DFT results

[r2SCAN+rVV10] monoclinic CaBi₄O₉ in P2/c: shear modulus = 43 GPa, tensile modulus = 109 GPa
[r2SCAN+rVV10] rhombohedral RbAsF₆ in R-3: shear modulus = 11.9 GPa, tensile modulus = 30.6 GPa
[r2SCAN+rVV10] orthorhombic Y₅Ga₂Sb₂ in Cmce: shear modulus = 36 GPa, tensile modulus = 93 GPa
[r2SCAN] Sr3Ga2O6 in Pbcn: shear modulus = 23 GPa, tensile modulus = 63 GPa
[r2SCAN] tetragonal ThHfN₂ in I4₁/amd: shear modulus = 96 GPa, tensile modulus = 252 GPa
[r2SCAN] cubic V₃Fe in Pm-3n: shear modulus = 89 GPa, tensile modulus = 229 GPa
[r2SCAN] orthorhombic KLi₂As in Pmmn: shear modulus = 14 GPa, tensile modulus = 35 GPa
[r2SCAN+rVV10] tetragonal CuGa₂AsS₂ in I-4m2: shear modulus = 41 GPa, tensile modulus = 105 GPa
[r2SCAN] tetragonal Ba₃CoO₅ in I4/mcm: shear modulus = 38 GPa, tensile modulus = 98 GPa
[r2SCAN] rhombohedral ScAlO₃ in R-3: shear modulus = 106 GPa, tensile modulus = 274 GPa [observed: ScAlO3 (perovskite, Pnma): shear modulus = 140 GPa (isotropic aggregate)]
[r2SCAN] FeTa3S6 in P6322: shear modulus = 61 GPa, tensile modulus = 149 GPa
[r2SCAN] tetragonal Ba₂TaO₄ in I4/mmm: shear modulus = 57 GPa, tensile modulus = 148 GPa
[r2SCAN+U] Mg2V3O8 in C2/m: shear modulus = 57 GPa, tensile modulus = 151 GPa
[r2SCAN] antiperovskite Nd₃InN: shear modulus = 57 GPa, tensile modulus = 138 GPa
[r2SCAN+rVV10] monoclinic CeTe₂I₂ in C2/m: shear modulus = 7 GPa, tensile modulus = 16 GPa
[r2SCAN] Sc2IrGa in Fm-3m: shear modulus = 51 GPa, tensile modulus = 135 GPa